First-principles data

formula, symmetry, case, method, remark, ⁴⁷Ti hyperfine matrix eigenvalue with the smallest absolute value [MHz], ⁴⁷Ti hyperfine matrix eigenvalue with the second-largest absolute value [MHz], ⁴⁷Ti hyperfine matrix eigenvalue with the largest absolute value [MHz], core spin-polarisation contribution to the ⁴⁷Ti Fermi contact term [MHz]
rutile TiO2, P42/mnm, "pair made of F replacing O and F replacing O, charge +1, spin 1/2, about C1 symmetry, nucleus: Ti with 6 O at 2.01 to 2.04 Å, with the most spin", HSE06, "hardly checked against measurements for such a metal; this charge is never the stable one; much of the isotropic part may be the PAW potential's error; the orbital term is left out, and may be large", 10.8, 21.9, 56.1, 47.8
polar orthorhombic HfO2, Pca21, "pair made of Ti replacing Hf and Y replacing Hf, charge 0, spin 1/2, about C1 symmetry, nucleus: Ti with 7 O at 1.88 to 2.29 Å, part of the defect, 2.15 Å from the atom with the most spin", HSE06, "transition-metal guests' couplings missed their lab check; a lower, rearranged state exists; much of the isotropic part may be the PAW potential's error; the electron may be partly the host's own; the orbital term is left out, and may be large", 2.99, 3.50, 3.98, -2.10
w-AlN, -, "pair made of Hf replacing Al and Ti replacing Al, charge +1, spin 1/2, about Cs symmetry, nucleus: Ti with 4 N at 1.94 to 2.08 Å, part of the defect and with the most spin", HSE06, "transition-metal guests' couplings missed their lab check; much of the isotropic part may be the PAW potential's error; the orbital term is left out, and may be large", 14.9, 29.5, 65.9, 51.7
β-Si3N4, -, "pair made of C replacing Si and Ti replacing Si, charge -1, spin 1/2, about Cs symmetry, nucleus: Ti with 5 N at 1.93 to 2.42 Å, part of the defect and with the most spin", HSE06, "transition-metal guests' couplings missed their lab check; much of the isotropic part may be the PAW potential's error; the orbital term is left out, and may be large", 9.49, 43.1, 62.2, 54.9
antiferrodistortive SrTiO3, -, "Pd replacing Ti, charge -1, spin 1/2, about C1 symmetry, nucleus: Ti with 6 O at 1.80 to 2.06 Å, 3.91 Å from the atom with the most spin", HSE06, hardly checked against measurements for such a metal; some of the distortion may be the host's own, -8.08, -8.44, -12.8, 1.89
monoclinic Ga2O3, -, "pair made of Li replacing Ga and Ti replacing Ga, charge +1, spin 1, on the Ga site with 4 O at a mean 1.84 Å and the Ga site with 6 O at a mean 2.00 Å, about C1 symmetry, nucleus: Ti with 6 O at 1.75 to 2.21 Å, part of the defect, 4.55 Å from the atom with the most spin", HSE06, transition-metal guests' couplings missed their lab check, 0.05, 0.09, -0.11, -0.03
HfSiO4, I41/amd, "La on Hf's site next to Ti on Hf's site, charge +1, spin 1, about C1 symmetry, nucleus: Ti with 7 O at 1.91 to 2.10 Å, part of the defect, 3.03 Å from the atom with the most spin", HSE06, transition-metal guests' couplings missed their lab check, 0.12, 0.14, 0.19, -0.12